{"formula": "AsW", "sg": "I41md, no. 109", "xc": "rMS-RPBEl", "atomic volume [A^3/atom]": 16.1}
{"formula": "In4PBi2Sb", "sg": "I-4", "xc": "PET-OMAD-S (machine-learned potential)", "elastic stiffness constant C44 [GPa]": 23.54, "VRH Poisson's ratio": 0.310, "longitudinal wave speed cL in a polycrystal [km/s]": 3.176, "transverse acoustic velocity vT in polycrystalline form [km/s]": 1.666, "Debye temperature (elastic) [K]": 172.2}
{"formula": "ZnSnSSe", "sg": "P63mc", "case": "-1% biaxial strain in the (0001) plane", "xc": "MS-PBEl", "harmonic average of the effective mass of holes over crystal directions [m_e]": 0.659}
{"formula": "ClFNa", "sg": "I4/mmm, no. 139", "case": "(110) biaxial strain, ε = +0.8%", "xc": "PET-MAD-S 1.6 (machine-learned potential)", "atomic volume [A^3/atom]": 17.2}